Simulation summary

a-Al₂O₃/a-InGaZnO₄ stack, O atom (bonded to 1 Al at 1.76 Å and 2 In at 2.05 to 2.16 Å; 4.2 Å from the defect's centre; 2.0 Å into the amorphous InGaZnO4 from the interface) at an O vacancy with added 2 Cl (charge 0; 0.9 Å into the amorphous InGaZnO4 from the interface) in a stack
functional: PBEsol ΔSCF on HSE06 geometries
remark: atoms' shifts narrowly missed their lab check; one small model of the interface; includes a wider rearrangement of the stack
O 1s core-level shift with respect to the mean binding energy in the interior of a-InGaZnO₄ without the defect: -0.59 eV
initial-state term of the O 1s XPS chemical shift, measured from the mean peak position within the amorphous InGaZnO₄ layer of the model without the defect: -1.03 eV
core-hole relaxation contribution to the O 1s chemical shift vs. the defect-free a-InGaZnO₄ interior average: 0.44 eV

4H-carborundum (P6₃mc), gallium–sulfur defect pair (GaSi–SC), 4H, q = +1, Si site with 4 C at 1.89–1.90 Å and C site with 4 Si at 1.89 Å
functional: DFT-r2SCAN
mean QTAIM charge q(C) of 3 atoms 4.1 Å from the centre of the defect: -2.77 e

reduced-density amorphous InGaZnO₄ (ρ = 5.53 g cm⁻³), Zn atom (bonded to 4 O; 3.34 Å from the defect) at an O vacancy holding one H (charge -1; as H on metal; the missing O was bonded to 1 Ga and 2 Zn; nearest metals Zn at 1.2 Å, Zn at 1.8 Å, Ga at 1.9 Å, Zn at 3.3 Å and Ga at 3.8 Å)
functional: DFT-r2SCAN
remark: such values missed their lab check; a learned potential made the glass; it may ionize in a larger cell; metals trap two of the electrons, and in HSE06 such forms are almost never as stable as charge +1
⁶⁷Zn C_Q: -28.1 MHz
EFG tensor asymmetry: 0.72

aqueous [Ge(C2O4)2(OH)2]²⁻, octahedral, singlet, ligand bound by 4 carboxyl O; ligand, in any protonation state: oxalate
functional: B3LYP-D4/C-PCM with no outer waters
harmonic wavenumber of the highest-frequency mode: 3802 cm⁻¹